DFT results

r2SCAN+rVV10 + spin-orbit coupling predicts that S-substitutional Pb in freestanding ML 2H-MoS2 (remark: such values missed their lab check) has a transition level above valence band (+2/+1) of -0.70 eV, a transition level below conduction band (+2/+1) of 2.43 eV, a transition level relative to the vacuum level (+2/+1) of -6.83 eV, a transition level above valence band (+1/0) of 0.23 eV, a transition level below conduction band (+1/0) of 1.50 eV and a transition level relative to the vacuum level (+1/0) of -5.90 eV.

r2SCAN+rVV10 predicts that a slab model of the monoclinic Hf0.5Zr0.5O2 (110) surface (P21/c, free-standing, 8 cation layers) (layered Hf/Zr ordering, 4 adsorbed H2O per face, 38 Å² surface cell) (remark: not checked against measurements; some molecules are loosely bound and turn easily; sensitive to the arrangement of H) has a change from the bulk in the spacing between cation layers 1 and 2 (counted from the face with the higher vacuum level) of 2.4 %, a change from the bulk in the spacing between cation layers 2 and 3 (counted from the face with the higher vacuum level) of -1.5 %, a change from the bulk in the spacing between cation layers 3 and 4 (counted from the face with the higher vacuum level) of 1.5 %, a change from the bulk in the spacing between cation layers 4 and 5 (counted from the face with the higher vacuum level) of -0.8 %, a change from the bulk in the spacing between cation layers 5 and 6 (counted from the face with the higher vacuum level) of 1.5 % and a change from the bulk in the spacing between cation layers 6 and 7 (counted from the face with the higher vacuum level) of -1.4 %.

r2SCAN+rVV10 predicts that single In atom on suspended graphene with a hexavacancy (one C6 ring missing) whose 6 rim atoms are each saturated with one F (adatom at its binding site) (remark: this method missed its lab check) has a distance from the sheet's mid-plane of 2.45 Å.

transition-state theory on HSE06-D3(BJ)//r2SCAN+rVV10 with a ωB97M-V cluster correction predicts that the reaction O-H* + TiI4 → O-TiI3* + HI (first ligand exchange) on α-cristobalite SiO2(101) with a single-silanol surface concentration of 4.9 × 10¹⁴ cm⁻² (simulation box cross-sectional area: 1.63 nm2) (remark: r2SCAN+rVV10 missed its lab check on barriers) has a log10 of the rate of crossing the barrier in s⁻¹ (from the gas at 1 Torr, per free site, 100 °C) of 2.5, a log10 of the rate of crossing the barrier in s⁻¹ (from the gas at 1 Torr, per free site, 200 °C) of 1.8, a log10 of the rate of crossing the barrier in s⁻¹ (from the gas at 1 Torr, per free site, 300 °C) of 1.3, a log10 of the rate of crossing the barrier in s⁻¹ (from the gas at 1 Torr, per free site, 400 °C) of 1.0, a log10 of the rate constant of crossing the barrier in s⁻¹ (from the adsorbed state, 100 °C) of 3.3 and a log10 of the rate constant of crossing the barrier in s⁻¹ (from the adsorbed state, 200 °C) of 5.2.

RPBE//rev-vdW-DF2 predicts that the surface reaction TiCl4(ads) + H(ads) → TiCl3(ads) + HCl(ads) on γ-TiAl(110), Al-terminated (remark: may include the slab's own magnetism) has an activation barrier from the separately adsorbed reactants of 2.06 eV.

optB88-vdW//r2SCAN+rVV10 predicts that the reaction MoCl5 → MoCl4* + Cl* at a full inhibitor layer of (dimethylamino)trimethylsilane (bound by SiMe3(NMe2) + H* → SiC3H9* + C2H7N; 3.9 per nm²), less one molecule per cell, on amorphous Ta2O5 with 4.7×10¹⁴ OH/cm² (1.27 nm² of surface per supercell) (remark: not checked against measurements; a higher saddle may lie on the way; an unconfirmed saddle; one patch of a glass that a learned potential made; the slab has a lower form) has a transition-state energy (relative to the separated reactants) of 0.04 eV and an activation barrier (from the adsorbed state) of 0.72 eV.

r2SCAN+rVV10 predicts that pseudomorphic Ir/Mg(0001) (1 monolayer) has a work function of 5.28 eV, a shortest distance from the first layer to substrate Mg of 2.57 Å, a magnitude of the top layer's Hirshfeld spin moment per atom of 0.00 μB and a top layer's d-band centre relative to the Fermi level of -1.10 eV.

G0W0 from r2SCAN + r2SCAN relaxation energies predicts that titanium-site magnesium in anatase TiO2 in No. 141 (remark: the host's gap is unsure; the carriers probably lie mostly on the host's atoms; not converged with the cell's size; not checked against measurements) has a transition level above valence band (+2/+1) of 0.98 eV.

r2SCAN+rVV10 predicts that the removal of one surface atom as GeI(g) on H-terminated Ge(111) (one H per top Ge atom) with 4.8 H per nm² replaced by I (periodic surface cell, 1.25 nm² in area) (remark: not checked against measurements; an upper bound) has a removal energy (at the easiest site found, with any ligands taken from the surface) of 4.79 eV.

PBEsol on HSE06 geometries predicts that a vacancy of O next to a vacancy of Sn in rutile SnO2 in P42/mnm (charge -1, spin 1/2, about C1 symmetry) has a net spin on all the O atoms of 1.02 electrons and a net spin on all the Sn atoms of -0.02 electrons.

r2SCAN+rVV10 predicts that t-Hf0.5Zr0.5O2:Sr (P42/nmc) with 3.12% Sr on the cation sublattice and 1.56% charge-compensating V_O on the O sublattice (0 GPa, Zr16Hf15SrO63 quasirandom supercell, single configuration) (remark: not checked against measurements; the tetragonal cell is distorted, and is tetragonal only on average; the atoms moved further after the cell was relaxed, which leaves some stress) has a mean optical permittivity of 4.86.

RPBE//r2SCAN+rVV10 gives the reaction Br* + H* → HBr(g) (recombinative desorption) at two neighbouring rebonded atoms at a step's foot (Ge-Br and Ge-H) on otherwise clean Si(001)-(2×1) with rebonded SB step edges (slab model with a 4.73 nm² lateral cell) (remark: not checked against measurements; a structure isn't fully relaxed; the steps were kept buckled, though a level form with spins is lower in some methods) a reaction energy (to the separated products) of 1.63 eV.

r2SCAN+rVV10 predicts that a gain peak (mostly the umbrella of CH3 bonded to Si) in the infrared difference spectrum (after less before, reacting groups only, field normal to the surface, 20 cm-1 line width) of the step O-H* + SiMe3(NMe2) → O-SiMe3* + HNMe2 on hydroxyl-terminated monoclinic HfO2(-111) with 2.3 terminal and 2.3 bridged OH per nm² (computational cell 1.3 nm² in area) (remark: such values missed their lab check in r2SCAN+rVV10; the product may have lower forms) has a harmonic wavenumber of 1271 cm-1.

LAK on r2SCAN geometries gives an In atom (neighbours O at 2.07, 2.07, 2.11, 2.22 and 2.27 Å; nearest metal Zn at 3.18 Å; 3.2 Å from the defect) at interstitial H (charge 0; as H on metal; nearest metals Zn at 1.7 Å, Zn at 1.7 Å, Ga at 2.8 Å, In at 3.1 Å and In at 3.2 Å) in InGaZnO4 quenched into the amorphous state at 3 K ps⁻¹ (remark: a learned potential made the glass; the structure isn't a minimum in HSE06; this form is never the stable one in HSE06) a net s spin on the atom (in its PAW sphere) of -0.003 electrons, a net p spin on the atom (in its PAW sphere) of -0.002 electrons and a net d spin on the atom (in its PAW sphere) of 0.001 electrons.

r²SCAN gives an O vacancy near the interface of amorphous Al2O3 on amorphous InGaZn4O7 (2.6 Å into the amorphous InGaZn4O7 from interface 2, at a site bonded to 3 In) (remark: one site in one model; one charge is only metastable; the glass itself may hold the carrier; the same calculation in HSE06 missed its lab check) a transition level above valence band of amorphous InGaZn4O7 (+1/0) of 1.47 eV.

scalar-relativistic r2SCAN gives a two-atom system of uncharged Sc and La in free space (lowest-energy electronic solution found, head-on encounter, energy as ECM) (remark: not checked against measurements; r2SCAN's free La atom has a configuration that isn't the lowest in CCSD(T)) a distance of closest approach (at 1 eV) of 1.972 Å, a distance of closest approach (at 3 eV) of 1.867 Å, a distance of closest approach (at 10 eV) of 1.665 Å, a distance of closest approach (at 30 eV) of 1.418 Å and a distance of closest approach (at 100 eV) of 1.123 Å.

transition-state theory on HSE06-D3(BJ)//r2SCAN+rVV10 gives the reaction HfCl4 → HfCl4* (between the inhibitors) at a full inhibitor layer of aniline (bound by aniline + OH* → C6H6N* + H2O; 3.6 per nm²) on wurtzite CoO(0001) with 5.7 bridging OH per nm² (a model of cobalt's native oxide) (1.40 nm² cell, gas at 10 Pa) (remark: not checked against measurements; a lower path may exist; from a constrained structure, not a true saddle; the top may be a constrained point on the way into the layer; with estimated vibrations) a log10 of the net rate per site in s⁻¹, ignoring competing reactions (150 °C) of -9.1, a log10 of the net rate per site in s⁻¹, ignoring competing reactions (250 °C) of -4.8 and a log10 of the net rate per site in s⁻¹, ignoring competing reactions (350 °C) of -1.9.

r2SCAN+rVV10 gives the removal of one surface atom as SiH3(g) on Si(110)-H surface with 3.2 nm⁻² of additional adsorbed H on top of one H per top Si atom (periodic surface cell, 1.25 nm² in area) (remark: not checked against measurements; a rebuilt layer, which a real surface needn't reach; an upper bound) a removal energy (at the easiest site found, with any ligands taken from the surface) of 2.98 eV.

r2SCAN+rVV10 on r2SCAN geometries gives Co_i in amorphous CaMgSi2O6 (net charge 0, mean of per-cell minimum-energy sites) (remark: not checked against measurements; a learned potential made the glass) a solution energy (against bulk Co) of 2.47 eV and a solution energy (against a free Co atom) of -2.42 eV.

DD-PBE0 on HSE06 geometries gives P on C's site next to a vacancy of C in 4H-SiC in P63mc (4H polytype, charge +2, spin 1/2, on the quasi-cubic site of C and the quasi-cubic site of C, about C1 symmetry, nucleus: Si with 2 C at 1.87 Å, 1 P at 2.21 Å and 1 Si at 2.63 Å, 3.23 Å from the atom with the most spin) a net spin on the atom (in its Voronoi cell) of 0.127 electrons.

transition-state theory on r2SCAN+rVV10 gives the reaction MoCl5 → MoCl4* + Cl* at a full inhibitor layer of trimethoxy(propyl)silane (bound by Si(nPr)(OMe)3 → SiC5H13O2* + CH2O* + ½ H2; 2.0 per nm²) on bare (110) face of tungsten (A = 1.48 nm², P = 10 Pa) (remark: not checked against measurements; an unconfirmed saddle; the reference layer relaxed to a lower form; with estimated vibrations) a Arrhenius activation energy of the reaction from the adsorbed state (400 °C) of 0.78 eV, a log10 of the prefactor of the reaction from the adsorbed state in s⁻¹ (400 °C) of 13.2, a log10 of the rate constant of the reaction from the adsorbed state in s⁻¹ (400 °C) of 7.4, a log10 of the reverse rate constant in s⁻¹ (400 °C) of 9.5 and a log10 of the forward rate per site in s⁻¹, ignoring the reverse reaction (400 °C) of 4.1.

PBEsol on r2SCAN+rVV10 geometries gives a rock-salt MgO supercell with 12 of its 16 Mg atoms replaced by Be (zero-stress geometry in I4132, lowest-energy atomic arrangement found, axes chosen so that apc ≤ bpc ≤ cpc) (remark: not checked against measurements; the rock-salt cell is probably only metastable; the structure is a saddle, not a minimum) a mean Born effective charge of Be along a of 2.21 e, a mean Born effective charge of Be along b of 2.21 e, a mean Born effective charge of Be along c of 2.21 e, a mean Born effective charge of Mg along a of 1.97 e, a mean Born effective charge of Mg along b of 1.97 e and a mean Born effective charge of Mg along c of 1.97 e.

HSE06 on r2SCAN geometries gives an In atom (neighbours O at 2.04, 2.11, 2.12, 2.27 and 2.40 Å; nearest metal Zn at 3.27 Å; 5.8 Å from the defect) at an O vacancy (charge +1; the missing O was bonded to 1 In and 3 Zn; nearest metals In at 1.8 Å, Zn at 1.9 Å, Zn at 2.2 Å, Zn at 2.6 Å and Zn at 3.3 Å) in amorphous ternary oxide containing indium and zinc in a mole ratio of 1 to 1 (remark: not checked against measurements; a learned potential made the glass; it may ionize in a larger cell; this method's Ga and In couplings were 30 to 70% too small in two measured radicals; the isotropic part lacks core polarization; this form is never the stable one in HSE06) an isotropic ¹¹⁵In hyperfine coupling of 57.5 MHz, a principal ¹¹⁵In hyperfine value (smallest in size) of 56.6 MHz, a principal ¹¹⁵In hyperfine value (middle in size) of 56.7 MHz and a principal ¹¹⁵In hyperfine value (largest in size) of 59.2 MHz.

LC-ωPBE-D3(BJ)/SMD//B3LYP-D4 predicts that the aqueous cleavage of the Si-N bond of Si(NHSiH3)F2-NHSiH3 (a cluster model of silicon nitride) by F⁻ (3 further explicit waters, etchant at 1 mol/L, associative path) (remark: this method missed its lab check) has a Gibbs energy of the reactant complex relative to the separated reactants (25 °C) of 30.1 kJ/mol, a Gibbs energy of the first transition state relative to the separated reactants (Si-O forms and H transfer, 25 °C) of 60.7 kJ/mol, a Gibbs energy of the first intermediate relative to the separated reactants (adduct, 25 °C) of 24.8 kJ/mol, a Gibbs energy of the second transition state relative to the separated reactants (2 H transfers, 25 °C) of 47.2 kJ/mol, a Gibbs energy of the second intermediate relative to the separated reactants (adduct, 25 °C) of 13.7 kJ/mol and a Gibbs energy of the third transition state relative to the separated reactants (Si-F forms, 25 °C) of 53.0 kJ/mol.

LAK on r2SCAN geometries predicts that an O atom (bonded to 2 In and 1 Ga; to 3 In and 1 Ga without the defect; 2.86 Å from the defect) at interstitial H (charge -1; as H on metal; nearest metals In at 1.8 Å, In at 1.9 Å, Ga at 2.8 Å, Ga at 3.2 Å and In at 3.5 Å) in amorphous ternary oxide containing indium and gallium in a mole ratio of 3 to 1 (remark: such values missed their lab check; a learned potential made the glass; usually not the lowest form at this charge) has a quadrupole coupling C_Q of ¹⁷O of 3.64 MHz.

optB88-vdW//rev-vdW-DF2 gives the elementary step NH3* + O* → NH2* + OH* on Ru(10-15) (remark: not checked against measurements) a reaction energy (each species adsorbed separately) of -0.18 eV.

ωB97X-D3(BJ) predicts that gaseous Ru(CH2CHCHCH2)(SiH2Cl)Cl(CO)2 has a dipole moment of 5.03 D.

HSE06 on r2SCAN geometries predicts that Ge (Fd-3m) with Pb on 3.12% of the Ge sites (1.4×10²¹ cm⁻³) (periodic array of neutral dopants, at the undoped r2SCAN lattice, no spin-orbit coupling, conduction band edge taken at L) (remark: this method missed its lab check; the band edge that is followed isn't the host's outermost in this method) has a calculated change in the band gap on doping (between the host-like band edges) of -0.074 eV.

rev-vdW-DF2 gives Al(N(CH3)2)2F* decomposition to Al(N(CH3)2)2* + F* on the Al termination of Al3Ti(110) a Al-F distance in the transition state (breaking bond) of 3.15 Å, a magnitude of the transition state's imaginary frequency (rigid slab) of 114 cm-1, a net Bader charge on the adsorbate in the transition state of -1.65 e and a zero-point correction to the forward barrier of -0.03 eV.

r2SCAN+rVV10 gives a Cl atom (in Cl2MoO; bonded to Mo) of the adsorbed product of the step MoO2Cl2 → MoOCl2* + O* on adsorbate-free Al (111) facet (adsorbed at a surface density of 0.91 × 10¹⁴ per cm²) (remark: the product may have lower forms) a bond length Cl-Mo of 2.36 Å and a height above the adsorbate-free surface's top heavy atom of 2.9 Å.

RPBE//rev-vdW-DF2 gives the decomposition of surface-bound CH3N(CH3)CH2CN(CH3)CH3 to surface-bound CH3N(CH2)CH2CN(CH3)CH3 and hydrogen adatom on Ni(111) (remark: not checked against measurements) a reaction energy (each species adsorbed separately) of 0.09 eV.

HSE06 ΔSCF on r2SCAN+rVV10 geometries gives an Al atom (bonded to 3 Cl, and to N of the surface) of intact adsorbed AlCl3 on β-Si3N4(0001) with 6.0 NH2 and 6.0 NH per nm² (coverage 0.67 per nm²) (remark: not checked against measurements) a core-level Al 2p3/2 binding-energy shift (relative to Al bonded to 3 Cl in gaseous AlCl3) of -3.77 eV.